## AlAsPSc (No. 31), using the InAlPAs cell parameters
PET-OMat-S (machine-learned potential) results
lowest Γ-point phonon frequency excluding acoustic modes (imaginary reported as negative): 63.68 cm-1

## As4GaIn3 (No. 160), under biaxial strain of +1.6% in the (0001) plane
GGA-PBEsol results
lowest Γ-point phonon frequency excluding acoustic modes (imaginary reported as negative): 35.69 cm-1

## CSi (No. 187)
r2SCAN+rVV10 results
lowest Γ-point phonon frequency excluding acoustic modes (imaginary reported as negative): 63.11 cm-1

## perovskite AlCTi3
MACE-MPA-0 (machine-learned potential) results
lowest Γ-point phonon frequency excluding acoustic modes (imaginary reported as negative): 180.2 cm-1

## CoMo4Ni2Pt (No. 123)
MACE-MPA-0 (machine-learned potential) results
lowest Γ-point phonon frequency excluding acoustic modes (imaginary reported as negative): 86.24 cm-1

## rhombohedral S2W, shear strain of +1.2% between the [1-100] and [0001] directions
GFN1-xTB (tight binding) results
lowest Γ-point phonon frequency excluding acoustic modes (imaginary reported as negative): 309.5 cm-1

## InSe (No. 58), using the InS cell parameters
WC results
lowest Γ-point phonon frequency excluding acoustic modes (imaginary reported as negative): 25.46 cm-1

## MgO2Zn (No. 26), -1% uniaxial strain parallel to [100]
PET-OMat-S+D3(BJ) (machine-learned potential) results
lowest Γ-point phonon frequency excluding acoustic modes (imaginary reported as negative): 97.18 cm-1

## InGa2P2Sb (I-4m2), on the lattice of InGa2As2Sb
GGA-PBEsol results
lowest Γ-point phonon frequency excluding acoustic modes (imaginary reported as negative): 62.68 cm-1

## Ga2AlAs3 (P3m1), +3% biaxial strain in the (0001) plane
PET-OMAD-S+D3(BJ) (machine-learned potential) results
lowest Γ-point phonon frequency excluding acoustic modes (imaginary reported as negative): 52.23 cm-1

## Co5MnPd2 (No. 156)
MACE-MPA-0 (machine-learned potential) results
lowest Γ-point phonon frequency excluding acoustic modes (imaginary reported as negative): 42.04 cm-1

## wurtzite AsGa (No. 186), under biaxial strain of -2% in the (10-10) plane
PBEsol+D3 results
lowest Γ-point phonon frequency excluding acoustic modes (imaginary reported as negative): 45.98 cm-1

## Ga2PSb (R3m)
MACE-MPA-0 (machine-learned potential) results
lowest Γ-point phonon frequency excluding acoustic modes (imaginary reported as negative): 56.68 cm-1

## CuAu-ordered AsGa2P, (001) biaxial strain, ε_∥ = -3%, ε_⊥ = 0
SevenNet-0 (machine-learned potential) results
lowest Γ-point phonon frequency excluding acoustic modes (imaginary reported as negative): 96.48 cm-1

## PbZrO3 (P4mm), on the lattice of PbTiO3
rev-vdW-DF2 results
lowest Γ-point phonon frequency excluding acoustic modes (imaginary reported as negative): 67.08 cm-1

## Al2N4TaW (No. 156)
PET-MAD-S 1.6 (machine-learned potential) results
lowest Γ-point phonon frequency excluding acoustic modes (imaginary reported as negative): 45.88 cm-1

## AlGa2In2Sb5 (No. 160)
PET-OMat-S (machine-learned potential) results
lowest Γ-point phonon frequency excluding acoustic modes (imaginary reported as negative): 26.12 cm-1

## HgPbS8Zn6 (No. 156)
PET-MAD-S 1.6 (machine-learned potential) results
lowest Γ-point phonon frequency excluding acoustic modes (imaginary reported as negative): -32.71 cm-1

## In2SSe, two-dimensional crystal, biaxially strained in plane by -1.2%
GGA-PBE results
lowest Γ-point phonon frequency excluding acoustic modes (imaginary reported as negative): 34.56 cm-1

## AlAs4In5P2 (No. 8)
PET-OMAD-S+D3(BJ) (machine-learned potential) results
lowest Γ-point phonon frequency excluding acoustic modes (imaginary reported as negative): 35.58 cm-1

## LuNbO4 (No. 115)
GGA-PBEsol results
lowest Γ-point phonon frequency excluding acoustic modes (imaginary reported as negative): -175.3 cm-1

## Mg2O6SiZr (No. 146)
SevenNet-0+D3(BJ) (machine-learned potential) results
lowest Γ-point phonon frequency excluding acoustic modes (imaginary reported as negative): 186.5 cm-1

## rutile GeO2 (No. 136), under biaxial strain of +1.5% in the (110) plane
MACE-MPA-0 (machine-learned potential) results
lowest Γ-point phonon frequency excluding acoustic modes (imaginary reported as negative): 166.4 cm-1

## Br2F2Sn (No. 65)
rVV10 results
lowest Γ-point phonon frequency excluding acoustic modes (imaginary reported as negative): 50.10 cm-1